GGA-PBE gives orthorhombic SnSiO4 (Pmma, orthorhombic) (at p = 1.5 GPa) a computed band gap of 2.25 eV.

PBEsol0 predicts that alpha-GeTe has a computed band gap of 1.39 eV. Measurements on GeTe (R3m) find an optical gap of 0.5 eV.

PBE0@PBE gives Au3TaSe3S (R3m) a computed band gap of 1.84 eV.

GGA-PBE gives orthorhombic Pb2ScTaO6 (Pmm2, orthorhombic) a computed band gap of 2.51 eV.